Calculations on the point defect Vac<sub>N</sub><sup>×</sup> in CHfNTi (space group #160) (28-atom cell, chemical potentials of the pure elements) with GGA-PBE (remark: doubtful: it includes the strain energy of another functional's geometry) yield an energy of formation of 3.12 eV.

Calculations on SnGeSi22 (space group P1) with r²SCAN (remark: doubtful: it includes the strain energy of another functional's geometry) yield an enthalpy of formation of 0.03 eV atom⁻¹.

Calculations on the (010) MgSi surface (space group #2) (5.8 Å slab) with r²SCAN yield a surface formation energy of 0.76 J/m².

With MACE-MPA-0 (machine-learned potential), we obtain for the point defect Bi<sub>Si</sub> in Ge<sub>4</sub>Si (space group #119) (1 out of 6) a substitutional energy of 0.85 eV.

Calculations on In5PAs4 (space group I-4m2) with r²SCAN yield a volume of 27.9 Å³ per atom.

With MACE-MPA-0 (machine-learned potential), we obtain for CdMgO<sub>4</sub>Zn<sub>2</sub> (space group #6) a bulk elastic modulus of 98 GPa.

Calculations on the point defect Sc<sub>V</sub> in C<sub>4</sub>VZr<sub>3</sub> (space group #221) (1 out of 4) with GGA-PBEsol yield a substitutional energy of -1.94 eV.

Calculations on ZrO2 (space group Pca21) with r²SCAN (remark: doubtful: it includes the strain energy of another functional's geometry) yield an enthalpy of formation of -3.78 eV atom⁻¹. Experimentally, ZrO2 (phase not stated) has a formation enthalpy of -1097 kJ/mol (298 K).